DFT results

LuTlPI (space group R3m), sheet, 3 layers
functional: rev-vdW-DF2
remark: doubtful
ionization energy: 5.5 eV

ReS2Se2V, nanosheet
functional: DFT (LDA)
remark: doubtful
ionization energy: 5.6 eV

tetragonal BiGa2Sb (space group I-42d), (110) facet, 8.9 Å film
functional: DFT (PBEsol)
ionization energy: 4.3 eV

rhombohedral Pb2SeTe (space group R-3m), (11-20) facet, 9.0 Å film
functional: HSEsol
ionization energy: 5.2 eV